Q: What does GGA-PBEsol give for TiAu2Ag6 (C2/m)?
A: The mean distance between the titanium site and the 12 closest atoms is 2.845 angstrom.

Task: estimate the r²SCAN result for Ti5Au7 (C2/m).
Answer: mean distance between the titanium site and the 12 closest atoms 2.875 angstrom